Calculations on the 28 In atoms in amorphous In-Ga-Zn oxide (In:Ga:Zn = 2:1:2) (defect-free, quenched sample 6) with LAK on r2SCAN geometries (remark: such values missed their lab check, which had only other elements; a learned potential made the glass) yield an average magnitude of the ¹¹⁵In quadrupole coupling constant C_Q over all In atoms of 187 MHz, a mean absolute value of C_Q (e²qQ/h) for ¹¹⁵In in the 4 InO4 polyhedra of 234 MHz, a mean absolute value of C_Q (e²qQ/h) for ¹¹⁵In in the 13 InO5 polyhedra of 197 MHz and a mean absolute value of C_Q (e²qQ/h) for ¹¹⁵In in the 11 InO6 polyhedra of 158 MHz.
Calculations on the 36 In atoms in amorphous InGaZnO_x (In/Ga/Zn molar ratio 3/2/1) (quenched, defect-free, sample ID 4) with LAK on r2SCAN geometries (remark: such values missed their lab check, which had only other elements; a learned potential made the glass) yield an average magnitude of the ¹¹⁵In quadrupole coupling constant C_Q over all In atoms of 208 MHz, a mean absolute value of C_Q (e²qQ/h) for ¹¹⁵In in the 14 InO5 polyhedra of 195 MHz and a mean absolute value of C_Q (e²qQ/h) for ¹¹⁵In in the 20 InO6 polyhedra of 207 MHz.
Calculations on the 18 In atoms in amorphous In-Zn mixed oxide with a molar In-to-Zn ratio of 1:3 (quenched, defect-free, sample ID 7) with r2SCAN with semicore states (remark: such values missed their lab check, which had only other elements; a learned potential made the glass) yield an average magnitude of the ¹¹⁵In quadrupole coupling constant C_Q over all In atoms of 202 MHz, a mean absolute value of C_Q (e²qQ/h) for ¹¹⁵In in the 10 InO5 polyhedra of 208 MHz and a mean absolute value of C_Q (e²qQ/h) for ¹¹⁵In in the 7 InO6 polyhedra of 193 MHz.
With LAK on r2SCAN geometries, we obtain for amorphous In-Ga-Zn oxide (In:Ga:Zn = 1:3:2) (defect-free) (remark: such values missed their lab check, which had only other elements; a learned potential made the glass) a ¹¹⁵In ⟨abs(C_Q)⟩ (mean over 8 quenched cells) of 206 MHz, a minimum over 8 quenched structures of the average absolute quadrupolar coupling C_Q for ¹¹⁵In of 175 MHz, a mean ¹¹⁵In NQCC magnitude (C_Q, highest of 8 quenched configurations) of 248 MHz and a 1σ spread of the average magnitude of the ¹¹⁵In nuclear quadrupole coupling constant (C_Q) over 8 quenched structures of 21 MHz.